{"formula": "Cu3Bi4AgO4Se4", "sg": "P-42m", "xc": "r2SCAN+rVV10", "net magnetization [μB/atom]": 0.00}
{"formula": "Nb2Be2O7", "sg": "C2", "xc": "HSE06", "net magnetization [μB/atom]": 0.00}
{"formula": "In2O", "sg": "P-3m1", "xc": "r2SCAN+rVV10", "net magnetization [μB/atom]": 0.00}
{"formula": "Ti3HfO8", "sg": "P2", "xc": "HSE06", "net magnetization [μB/atom]": 0.00}
{"formula": "Nb2Ta2C3S2", "sg": "P-3m1", "xc": "r2SCAN+rVV10", "net magnetization [μB/atom]": 0.00}
{"formula": "Cu3Y2O6", "sg": "C2/m", "xc": "r2SCAN+U", "net magnetization [μB/atom]": 0.00}
{"formula": "TlK2AsTe3", "sg": "P2_13", "xc": "r2SCAN+rVV10", "net magnetization [μB/atom]": 0.00}
{"formula": "MoTiPa4", "sg": "P6/mmm", "xc": "PBEsol", "net magnetization [μB/atom]": 0.00}
{"formula": "Be5Si2N6", "sg": "Pmm2", "xc": "r²SCAN", "net magnetization [μB/atom]": 0.00}
{"formula": "Mo3V2", "sg": "R-3m", "xc": "r²SCAN", "net magnetization [μB/atom]": 0.00}
{"formula": "Cu4KSe3", "sg": "P4/mmm", "xc": "r²SCAN", "net magnetization [μB/atom]": 0.00}
{"formula": "AgLaCaSeS2", "sg": "Imm2", "xc": "r²SCAN", "net magnetization [μB/atom]": 0.00}
{"formula": "Pt3La7", "sg": "P6_3mc", "xc": "r²SCAN", "net magnetization [μB/atom]": 0.00}
{"formula": "Ga2GeS", "sg": "I-42d", "xc": "r2SCANh", "net magnetization [μB/atom]": 0.00}
{"formula": "Ru2HfGa", "sg": "Fm-3m", "xc": "r²SCAN", "net magnetization [μB/atom]": 0.00}
{"formula": "TaCu3", "sg": "P4/mmm", "xc": "PBEsol", "net magnetization [μB/atom]": 0.00}
{"formula": "Ga3Mn4Ge", "sg": "I4/mmm", "xc": "r²SCAN", "net magnetization [μB/atom]": 0.00}
{"formula": "Pd6Ba5", "sg": "Cmmm", "xc": "r²SCAN", "net magnetization [μB/atom]": 0.00}
{"formula": "W2Mn3Si", "sg": "P63/mmc", "xc": "r²SCAN", "net magnetization [μB/atom]": 0.00}
{"formula": "AlLiSi2C3", "sg": "Cmc2_1", "xc": "r²SCAN", "net magnetization [μB/atom]": 0.00}
{"formula": "Mg2Hg", "sg": "R-3m", "xc": "r²SCAN", "net magnetization [μB/atom]": 0.00}
{"formula": "ZnMgNa2P2", "sg": "P-6m2", "xc": "r²SCAN", "net magnetization [μB/atom]": 0.00}
{"formula": "WTiZnLiO6", "sg": "R3", "xc": "r2SCAN+rVV10", "remark": "the magnetic order is undecided", "net magnetization [μB/atom]": 0.00}
{"formula": "K3Cu3SeS2", "sg": "Cmcm", "xc": "r2SCAN+rVV10", "net magnetization [μB/atom]": 0.00}